PtLaBa₂O₆ (No. 225) by r²SCAN (remark: metallic, and in good metals electrons carry most of the heat) => bulk over shear modulus 2.75, longitudinal sound speed 5.20 km/s, transverse sound speed 2.57 km/s, mean sound speed 2.89 km/s, Debye temperature 342 K, minimum lattice thermal conductivity 0.91 W/(m K)